DFT results

At the transition-state theory on rev-vdW-DF2//r2SCAN+rVV10 level, the reaction MoOF4 → MoOF3* + F* at a full inhibitor layer of aniline (bound by aniline → C6H6N* + ½ H2; 2.6 per nm²), less one molecule per cell, on clean Mo(110) surface (1.54 nm² surface unit cell, gas-phase pressure of 10 Pa) (remark: not checked against measurements; from a constrained structure, not a true saddle; with estimated vibrations) shows a log10 of the forward rate per site in s⁻¹, ignoring the reverse reaction (400 °C) of 4.2.

According to transition-state theory on optB88-vdW//r2SCAN+rVV10, the reaction MoCl5 → MoCl4* + Cl* at a full inhibitor layer of thiophene (bound by thiophene → C4H3S* + ½ H2; 3.9 per nm²) on clean TiN(100) surface (1.78 nm² surface unit cell, gas-phase pressure of 10 Pa) (remark: not checked against measurements; no saddle was found; the products lie above the transition state; with estimated vibrations) has a log10 of the forward rate per site in s⁻¹, ignoring the reverse reaction (400 °C) of 4.1.